{"compound": "4H-SiC", "space_group": "P63mc", "system": "O on C's site next to O on C's site, 4H polytype, charge -1, spin 1/2, on the hexagonal site of C and the hexagonal site of C, about C1 symmetry, nucleus: Si with 3 C at 1.94 to 1.98 Å and 1 Si at 2.35 Å, 2.9 Å from the atom with the most spin", "method": "r2SCAN on HSE06 geometries", "N↑ − N↓ in the atom's Voronoi cell [electrons]": 0.121}
{"compound": "Si", "system": "N_i–C_Si, charge 0, spin 1/2, about C1 symmetry, nucleus: Si with 4 Si at 2.35 to 2.37 Å, 5.09 Å from the atom with the most spin", "method": "r2SCAN on HSE06 geometries", "N↑ − N↓ in the atom's Voronoi cell [electrons]": 0.019}
{"compound": "monoclinic HfO2", "space_group": "P21/c, #14", "system": "F_O–C_O, charge +2, spin 1/2, on the O site with 3 Hf at a mean 2.08 Å and the O site with 3 Hf at a mean 2.08 Å, about C1 symmetry, nucleus: Hf with 7 O at 2.03 to 2.23 Å, 3.14 Å from the atom with the most spin", "method": "HSE06", "N↑ − N↓ in the atom's Voronoi cell [electrons]": 0.010, "s-projected spin magnetization within the atom's PAW sphere [electrons]": 0.001, "p contribution to the site's PAW-sphere spin magnetisation [electrons]": 0.001, "N_d↑ − N_d↓ in the atom's PAW sphere [electrons]": 0.008}
{"compound": "β-Si3N4", "space_group": "P63/m, #176", "system": "Pt_Si, charge -1, spin 1/2, about C1 symmetry, nucleus: Si with 4 N at 1.65 to 1.75 Å, 3.09 Å from the atom with the most spin", "method": "DD-PBE0 on HSE06 geometries", "N↑ − N↓ in the atom's Voronoi cell [electrons]": 0.002}